Simulation summary

formula, symmetry, functional, calculated smallest valence-to-conduction band separation at the same k-point [eV]
BaLu2CdO5, Cmcm, r²SCAN, 3.26
Hf2 K1 Lu1 O6, #164, GGA-PBE, 4.08
As2 B1 K1 Li2, #139, HSE, 2.02
Li1 Mg1 Na1 O2, #156, HSE, 4.64